When RbAgC$_2$ in P4$_2$/mmc, no. 131 (on the lattice of CsAgC2) is calculated with DFT-r2SCAN, the median energy of the optical transitions is 6.190 eV.
When NbVNi$_{12}$In$_2$ in I4/mmm, no. 139 is calculated with PET-OMat-S (machine-learned potential), the formation energy is -0.19 eV per atom.
We ran HSEsol on Ge$_2$Sb$_2$Se$_5$ in Cm, no. 8 (+1% uniaxial strain along [100]) (remark: doubtful: the cells may differ in a second way, such as a distortion that only some of them made, so their differences needn't come from the stated change) and found that its theoretical band gap is 0.29 eV.
When strontium hexafluorogermanate (SrGeF$_6$) in Fm$\bar{3}$m, no. 225 is calculated with DFT-PBEsol, the theoretical smallest direct gap is 6.162 eV.
When MgCd$_3$SSe$_3$ in P3m1, no. 156 (-1.5% biaxial strain in the (0001) plane) is calculated with r2SCAN+rVV10, the electron effective mass is 0.14 electron masses.
We ran r2SCAN+SOC on Ti$_2$Te in P6$_3$/mmc, no. 194 and found that its volume is 20.2 Å³ per atom.
When Si in C2/m is calculated with r2SCAN0, the theoretical smallest direct gap is 1.858 eV. In the lab, Si (phase not stated) shows a smallest direct gap of 3.4 eV (4.2 K, at Γ point).
When Sr$_2$ZrPdO$_6$ in P4/mmm, no. 123 (P4/mmm order with 33% unlike pairs) is calculated with PBEsol+DMFT, the largest lasting moment of a d shell in the paramagnet is 0.013 μB, the largest instantaneous moment of a d shell is 1.106 μB and the mass enhancement of the quasiparticles is 1.019.